Calculated properties

With ωB97X-D3(BJ), we obtain for the gas-phase protolysis Ir(EtCp)(CO)2 + CH3OH → Ir(CH3O)(CO)2 + EtCpH (EtCpH: 1-ethylcyclopentadiene) a length of the reacting Ir–C bond in the first reactant of 2.23 Å, an Ir–C Mayer bond order in the first reactant (reacting bond) of 1.79, a q$_{Hirshfeld}$(Ir) in the first reactant of 0.04 e, a d(H–O) of the reacting bond in the second reactant of 0.96 Å and a BO_Mayer(H–O) of the reacting bond in reactant 2 of 0.98.